Simulation summary

With r2SCAN, we obtain for the (110) surface of UFe8Al4 [I4/mmm] (ending in half a plane of Fe over 2 Al) a surface energy per unit area of 1.98 J/m2.
With r2SCAN with HSE06 band edges, we obtain for zirconium at the lutetium position (Zr$_{Lu}$) in Lu$_4$Hf$_3$O$_{12}$ [P$\bar{1}$, triclinic] (most favourable growth environment for this defect, position 2i, (x, y, z) = (0.39, 0.7, 0.87)) (remark: further charges may be stable) a defect formation enthalpy with the Fermi energy at midgap of -1.29 eV.
With r2SCAN, we obtain for a self-trapped electron in Na2PdP2O7 [C2/c] an energy gain upon self-trapping of 1.01 eV, a level position below the CBM of 2.08 eV, a distortion energy E$_{dist}$ of 1.07 eV and a barrier height for site-to-site hopping of 0.33 eV.
With r2SCAN with HSE06 band edges, we obtain for carbon at the arsenic position (C$_{As}$) in Be$_2$SnSiAs$_4$ [I$\bar{4}$, tetragonal] a (0/-) thermodynamic transition level above the valence band edge of 0.03 eV and a (0/-) thermodynamic transition level below the conduction band edge of 1.28 eV.
With r2SCAN, we obtain for SrHo$_2$S$_4$ [Pnma, orthorhombic] a shortest Ho–S bond length of 2.67 Å and a shortest Sr–S bond length of 3.08 Å.
With r2SCAN, we obtain for the (10$\bar{1}$0) surface of GdPtP [P$\bar{6}$m2, hexagonal] (top layer P, then Pt) a work function of 5.65 eV.
With r2SCAN+rVV10 with HSE06 band edges, we obtain for aluminum at the magnesium position (Al$_{Mg}$) in MgHgCd$_2$S$_4$ [I$\bar{4}$2m, tetragonal] (in the growth limit that most favours this defect) a defect formation enthalpy with the Fermi energy at midgap of -0.45 eV.
With HSE06, we obtain for the (210) surface of rock-salt PbSe [Fm-3m] (ending in PbSe over PbSe, from the bulk band edges) a VBM depth below vacuum of 4.59 eV.
With r2SCAN+rVV10 with HSE06 band edges, we obtain for nitrogen at the sulfur position (N$_{S}$) in SbPS$_4$ [P$\bar{1}$, triclinic] (most favourable growth environment for this defect, position 2i, (x, y, z) = (0.45, 0.08, 0.7)) (remark: further charges may be stable) a ΔE$_f$(q = +1) with the Fermi energy at the VBM of 2.79 eV, a ΔE$_f$(q = 0) with the Fermi energy at the VBM of 2.38 eV and a ΔE$_f$(q = -1) with the Fermi energy at the VBM of 2.99 eV.
With r2SCAN, we obtain for BaNiF$_6$ [R$\bar{3}$m, rhombohedral] an E above hull of 0.0 meV per atom, a cohesive energy (E$_{coh}$) of 4.27 eV per atom and a calculated density of 4.78 g/cm^3.
With r2SCAN+U, we obtain for a substitutionally disordered alloy of YAl$_{0.875}$Ti$_{0.125}$O$_3$ [Pnma, orthorhombic] an average nearest-neighbor distance d(Ti–O) of 2.01 Å and an average nearest-neighbor distance d(Al–O) of 1.92 Å.
Calculations on oxygen at the arsenic position (O$_{As}$) in IrSbAs [P2$_1$/c, monoclinic] with r2SCAN with HSE06 band edges yield a ZPL (h⁺ capture at q = 0) of 0.97 eV, a relaxation energy for hole capture in charge state 0 of 0.09 eV, a PL peak position for radiative hole capture by the 0 charge state of 0.88 eV and a photoluminescence linewidth at room temperature for recombination of a valence-band hole with the defect in charge state 0 of 0.16 eV.
Calculations on tellurium on the cadmium site (Te$_{Cd}$) in CdTe with DD-RSH-CAM (remark: further charges may be stable) yield a zero-phonon transition energy for electron capture by the q = +1 defect of 1.29 eV, a structural relaxation energy after a defect of charge +1 captures an electron of 0.44 eV, a mean phonon energy ħω for electron capture at q = +1 of 14 meV, a classical energy barrier to non-radiative electron capture by the defect in charge state +1 of 0.42 eV, a luminescence band maximum for radiative capture of an electron by the defect with charge +1 of 0.85 eV and a PL FWHM (300 K, electron capture, initial charge +1) of 0.36 eV.
With HSE06, we obtain for a missing lead atom (V$_{Pb}$) in Li$_8$PbO$_6$ [R$\bar{3}$, rhombohedral] a (3-/4-) thermodynamic transition level above the valence band edge of 2.38 eV and a (3-/4-) thermodynamic transition level below the conduction band edge of 1.70 eV.
With r2SCAN with HSE06 band edges, we obtain for a missing indium atom (V$_{In}$) in In$_3$GaN$_4$ [Cm, monoclinic] (Wyckoff position 2a (0, 0, 0)) (remark: further charges may be stable) an unpaired electron number in the q = +3 state of 0.00, an unpaired electron number in the q = +2 state of 1 and an unpaired electron number in the q = +1 state of 0.00.
Calculations on antimony on the bismuth site (Sb$_{Bi}$) in Bi$_3$SbO$_7$ [P$\bar{1}$, triclinic] (most favourable growth environment for this defect, position 2i, (x, y, z) = (0.26, 0.5, 0.88)) with r2SCAN with HSE06 band edges (remark: further charges may be stable) yield a ΔE$_f$(q = +2) with the Fermi energy at the VBM of -2.17 eV, a ΔE$_f$(q = +1) with the Fermi energy at the VBM of -0.68 eV and a ΔE$_f$(q = 0) with the Fermi energy at the VBM of 0.19 eV.
With PBE0, we obtain for Ta on Hf's site next to Y on Hf's site in HfO2 [Pca21] (remark: some electrons of Ta_Hf–Y_Hf(-6) may be the host's own; Ta_Hf–Y_Hf(-6) may not be converged; some electrons of Ta_Hf(-5) may be the host's own; Ta_Hf(-5) may not be converged) a binding energy E$_b$ for (Ta$_{Hf}$–Y$_{Hf}$) (q = -6) from Ta$_{Hf}$ (q = -5) + Y$_{Hf}$ (q = -1) (energy released on pairing) of -0.37 eV.
With r2SCAN+rVV10, we obtain for the (100) surface of MgHg$_2$Cd$_2$Te$_5$ [I$\bar{4}$m2, tetragonal] (top layer MgHg$_2$Cd$_2$Te$_5$, then MgHg$_2$Cd$_2$Te$_5$) a surface energy per unit area of 0.34 J/m2.
With HSE06, we obtain for the (001) surface of RbH$_2$I$_3$O$_9$ [P1, triclinic] (top layer I (out of HI), then O (out of IO$_2$) and O, from the bulk band edges) an electron affinity of 1.55 eV.
With DD-RSH-CAM, we obtain for Si on N's site in pyrite-type GeN2 [Pa-3] a (0/-) thermodynamic transition level above the valence band edge of 1.08 eV and a (0/-) thermodynamic transition level below the conduction band edge of 3.02 eV.
Calculations on the (11$\bar{1}$) surface of CuGaTeS [Cc, monoclinic] (top layer Te, then Ga, from the bulk band edges) with r2SCAN yield a VBM depth below vacuum of 4.84 eV.
Calculations on the (101) surface of TmPt$_2$Si$_2$ [I4/mmm, tetragonal] (top layer half a layer of Tm, then Pt) with r2SCAN yield an azimuthally averaged tensile surface stress of 1.3 N/m.
With r2SCAN, we obtain for the (101) surface of Ba3Nb5O15 [P4/mbm] (ending in O (out of NbO2) over Nb (out of NbO2), 2 O (out of NbO2), BaO2, NbO (out of NbO2), BaNbO3 and NbO2) a work function of 2.89 eV.
Calculations on the (211) surface of A15 Nb$_3$Ge (top layer Nb, then NbGe) with r2SCAN yield an outward relaxation of surface Nb atoms relative to the slab center of -0.25 Å.